Calculated properties

crystal & case & functional & remark & +1/0 CTL relative to the In0.5Ga0.5As VBM [eV] & 0/-1 CTL relative to the In0.5Ga0.5As VBM [eV] \\
\hline
an As dangling bond (backed by one Al, one Ga and one In) with added O near the interface of Al2O3 on As-terminated In0.5Ga0.5As(001) & 0.8 Å into the In0.5Ga0.5As from interface 2, the lower As-terminated (001) face of In0.5Ga0.5As against Al2O3 & HISS & one site in one model; a metastable level in HSE06; a lower structure may be missing; the passivant also bonds to other atoms; the same calculation in HSE06 missed its lab check & 0.68 & 0.43 \\